Computed values

the YAgSe2(100) surface (space group P-42_1m) (13.2 Å thin film) was studied in HSE, where its electron affinity equals 4.2 eV.
Within PBEsol+D3(BJ), the Ga3PAs2(010) surface (space group Cmc2_1) (10.2 Å thin film) is found to have an electron affinity of 3.9 eV.
Within GAM, the CsTiSeS2(100) surface (space group P-1) (10.8 Å thin film) is found to have an electron affinity of 3.9 eV.
Within GGA-PBEsol, the BeZnSe2(110) surface (space group Pmn2_1) (10.2 Å thin film) is found to have an electron affinity of 3.8 eV.
Within HISS+SOC, the (010) surface of CaLa2HfO6 (space group P21/c) (9.0 Å film) is found to have an electron affinity of 1.7 eV.
Within r²SCAN, the Hg2STe(110) surface (space group I-42d) (8.8 Å thin film) is found to have an electron affinity of 4.4 eV.
Within HSE, the RbLiBr2(100) surface (space group Immm) (10.7 Å thin film) is found to have an electron affinity of 1.6 eV.
the SrSeO4(100) surface (space group Cmcm) (11.2 Å thin film) was studied in r²SCAN, where its electron affinity equals 3.2 eV.
Within GAM, the (010) surface of HgZnS2 (space group Cm) (7.9 Å film) is found to have an electron affinity of 4.2 eV.
the Li2TlMnBr6(100) surface (space group P-1) (5.2 Å thin film) was studied in r²SCAN (remark: doubtful: the cells may differ in a second way, such as a distortion that only some of them made, so their differences needn't come from the stated change), where its electron affinity equals 5.9 eV.
the beta-PbO2(100) surface (12.5 Å thin film) was studied in HSE, where its electron affinity equals 7.6 eV.
Within r2SCAN+rVV10, a Br_Cl center in a sheet of TlOCl (1-in-8 replacement) (remark: doubtful) is found to have an electron affinity of 6.3 eV.
Within mTASK, a two-dimensional (2D) nanosheet of NbS2H (space group R3m) (1 monolayer) is found to have an electron affinity of 3.8 eV.
the CsZnBr3(001) surface (space group C2/m) (5.8 Å thin film) was studied in r²SCAN, where its electron affinity equals 1.8 eV.
Within HLE17, the RbNaO(100) surface (space group P4/nmm) (4.0 Å thin film) is found to have an electron affinity of 1.2 eV.
Within r²SCAN, the Cd2OS(110) surface (space group Cmc2_1) (3.5 Å thin film) is found to have an electron affinity of 3.9 eV.
Within MVS, the CsTlO2(11-20) surface (space group R-3m) (5.3 Å thin film) is found to have an electron affinity of 1.8 eV.
Within r2SCAN+D4, a neutral Te-on-S antisite in a sheet of InGaSTe (36-atom cell) (remark: doubtful) is found to have an electron affinity of 4.1 eV.
Within HSEsol, the CsVO3(010) surface (space group Pbcm) (12.1 Å thin film) is found to have an electron affinity of 2.5 eV.
Within vdW-DF-C09, a sheet of Sb4S2SeTe3 (space group Cm) (1 layer) (remark: doubtful) is found to have an electron affinity of 5.1 eV.
Within revTPSS, a two-dimensional (2D) nanosheet of Hf3Zr2S2Se8 is found to have an electron affinity of 5.1 eV.
A two-dimensional (2D) nanosheet of B2S2O9 (space group C2) (2-layer slab) was studied in r2SCAN+D3(BJ), where its electron affinity equals 2.0 eV.
Within HSE12, the KNa4I5(100) surface (space group Immm) (4.6 Å thin film) is found to have an electron affinity of 1.9 eV.
Within HSE, a two-dimensional (2D) nanosheet of Ge2Bi2S5 (space group P-3m1) (2-layer slab) is found to have an electron affinity of 5.0 eV.
Within r²SCAN, the Na4TlI5(010) surface (space group Immm) (9.9 Å thin film) is found to have an electron affinity of 2.2 eV.
Within HISS+SOC, the PbGeTeO6(11-20) surface (space group P312) (7.7 Å thin film) is found to have an electron affinity of 4.0 eV.
Within GGA-PBEsol, the RbLiPbCl6(11-20) surface (space group P312) (13.2 Å thin film) is found to have an electron affinity of 6.3 eV.
Within r²SCAN, the (100) surface of Rb2N3I (space group P4/mbm) (15.5 Å film) is found to have an electron affinity of 0.9 eV.
A two-dimensional (2D) nanosheet of Hf2SnS5Se was studied in GGA-PBEsol, where its electron affinity equals 5.5 eV.
A sheet of NiO2 (space group P63mc) (4 layers) was studied in HSEsol, where its electron affinity equals 7.0 eV.
the Bi2S3(0001) surface (space group R-3c) (12.4 Å thin film) was studied in PBEsol+D3(BJ), where its electron affinity equals 3.6 eV.
Within HSEsol, the (100) surface of Sr2Fe2OSe2F2 (space group I4/mmm) (4.0 Å film) is found to have an electron affinity of 3.4 eV.